compound & symmetry & case & functional & remark & result \\
\hline
Co2Ge & Pnma & (100) surface & RPBE & - & electron work function 4.42 eV \\
Ti$_4$GeC$_3$ MAX phase & - & (10$\bar{1}$2) surface & DFT-r2SCAN & - & surface energy γ 2.37 J m⁻² \\
NaTeF$_5$ (sodium pentafluorotellurate(IV)) & Pnma, no. 62 & (011) surface & r2SCAN+rVV10 & - & ionization potential 7.75 eV \\
KCaBr$_3$ (potassium calcium bromide) & Pnma, no. 62 & (121) surface & r2SCAN+rVV10 & - & surface energy γ 0.36 J m⁻² \\
In$_4$HgTe$_2$Se & Cm, no. 8 & - & r2SCAN+rVV10 & no self-trapped carrier was found & stabilisation energy of the self-trapped hole relative to the delocalised hole 0.00 eV \\
InY$_2$ & Pnma, no. 62 & - & DFT-r2SCAN & - & largest local moment 0.25 μ_B; μ_0M_s 0.12 T; absolute value of the spin polarization at E$_F$ 45 %; energy gain of the FM state over the most stable alternative spin configuration 5 meV per magnetic atom \\
double perovskite barium manganese tungstate & - & start: HSE06 & spin-polarised G0W0@HSE06 & - & onset of empty d states above E$_C$ in HSE06-based G0W0 0.00 eV \\
Ga$_3$Nb$_2$ & Fdd2, no. 43 & - & DFT-r2SCAN & - & density 8.22 g cm⁻³; energy relative to the most stable decomposition products 40 meV/atom; crystal binding energy relative to isolated atoms 4.63 eV atom⁻¹; DOS(E$_F$) 0.46 per eV per atom \\
AuNa$_2$CsS$_2$ & Pnnm, no. 58 & - & r2SCAN+rVV10 & - & formation enthalpy -1.04 eV atom⁻¹ \\
ZnMn$_3$La$_2$Ge$_4$ & P4$_2$/mcm, no. 132 & (001) surface & DFT-r2SCAN & - & surface energy γ 1.13 J m⁻² \\
FeNbO$_4$ (iron(III) niobate) & C2/m, no. 12 & - & r2SCAN+rVV10 & - & formation enthalpy -2.42 eV atom⁻¹ \\
Cu3POSe3 & Cm & - & an optimally tuned hybrid (PBE-based, with a spin-orbit correction) & - & calculated E$_g$,dir − E$_g$,fund (OT hybrid functional) 0.36 eV \\
CuAlTe2 & I-42d & - & derived from HSE06, and from the study of doping limits (r2SCAN+rVV10, against HSE06's band edges) & - & energy difference between the n-type and p-type doping limits 1.16 eV \\
InAlBi2 & I-42d & - & HSE06 with spin-orbit coupling & - & calculated band gap E$_g$ 0.00 eV \\
MgAu$_2$S$_4$O$_{16}$ & Fdd2, no. 43 & - & DFT-r2SCAN & - & electron polaron level depth (E$_{CBM}$ − ε$_{pol}$) 1.71 eV; energy gain on self-trapping of an excess electron 0.90 eV; depth of the self-trapped electron level on Au 1.71 eV \\
ScPd & Pm-3m & (110) surface & DFT-r2SCAN & - & electron work function 3.61 eV \\
Zn$_8$Cu$_5$ & I$\bar{4}$3m, no. 217 & - & r2SCAN+rVV10 & - & density 8.49 g cm⁻³; energy relative to the most stable decomposition products -13 meV/atom; crystal binding energy relative to isolated atoms 2.75 eV atom⁻¹; DOS(E$_F$) 0.15 per eV per atom \\
MgCl$_6$ & C2/m, no. 12 & - & r2SCAN+U, scaled to measurement & - & Mn²⁺ emission energy (r2SCAN+U) 1.94 eV \\
Mo$_7$WSc$_{16}$O$_{48}$ & Fmmm, no. 69 & (010) surface & DFT-r2SCAN & - & surface energy γ 0.91 J m⁻² \\
HfGeO4 & I41/a & - & the study of doping limits (r2SCAN, against HSE06's band edges) & - & upper limit of the Fermi level under n-type doping, measured down from the CBM 1.31 eV; Fermi-level limit for hole doping, measured upward from the top of the valence band 1.14 eV \\
AlGa$_2$InO$_6$ & Pna2$_1$, no. 33 & - & DFT-HSE06 & - & magnetic moment 0.00 μB per atom \\
ZnBeO2 & Pna21 & - & r2SCAN+rVV10 & - & magnetic moment 0.00 μB per atom \\
Ag$_3$PS$_4$ (silver thiophosphate) & Pmn2$_1$, no. 31 & - & DFT-r2SCAN & - & formation enthalpy -0.27 eV atom⁻¹ \\
Mn3FeGe2 & Ibam & - & r2SCAN+rVV10 & 49% if the elements aren't told apart & relative area of the most exposed facet family in the Wulff construction 27 % \\